At the PBEsol on HSE06 bands+SOC level, ScGaN2 (space group R-3m) (remark: doubtful) shows a hole mobility at 300 K (in the basal plane) of 52.99 cm²/(V s), a hole mobility at 300 K (along c) of 240.5 cm²/(V s), a hole mobility at 300 K (in the strained plane, on average) of 52.99 cm²/(V s) and a hole mobility at 300 K (normal to the strained plane) of 240.5 cm²/(V s). According to DFT-PBE, rock-salt scandium antimonide (space group Fm-3m) ((110) in-plane biaxial strain of +1%) (remark: without LO-TO splitting) has a highest zone-center phonon frequency of 208 cm-1.